Simulation summary

According to RPBE//rev-vdW-DF2, the decomposition of surface-bound RuOF2 to surface-bound RuF2 and oxygen adatom on Ru(0001) (remark: further bonds break past the saddle) has an intrinsic activation energy of the surface step, from the adsorbed reactant of 0.36 eV and a saddle-point energy with respect to the gaseous reactant of -2.56 eV.